DFT results

compound & theory & interface energy [J/m²] \\
\hline
NiGe/AlGaN$_{2}$(0001) & DFT (r2SCAN) & 1.59 \\
Lu$_{5}$Si$_{3}$/GaN(0001) & DFT (r2SCAN) & -0.60 \\
ErBi/ZnO(000$\bar{1}$) & DFT (r2SCAN) & -2.70 \\
Fe2P on ZnO(000-1) & DFT (r2SCAN) & 1.40 \\
ErBi/AlGaN$_{2}$(0001) & DFT (r2SCAN) & 0.55 \\
Nb$_{3}$Ge/CdZnTe$_{2}$(110) & DFT (r2SCAN) & 1.05 \\
Rh$_{2}$Sb/AlGaSb$_{2}$(001) & DFT (r2SCAN) & 0.13 \\
Yb$_{3}$Si$_{5}$/BeTe(001) & DFT (r2SCAN) & -0.35 \\
PtIn$_{2}$/BAs(001) & DFT (r2SCAN) & 0.69 \\
Lu$_{5}$Si$_{3}$/ZnO(000$\bar{1}$) & DFT (r2SCAN) & -5.41 \\
Er$_{5}$Ga$_{3}$/GaN(0001) & DFT (r2SCAN) & -0.35 \\
Pd$_{2}$Si/InAlAs$_{2}$(001) & DFT (r2SCAN) & 1.00 \\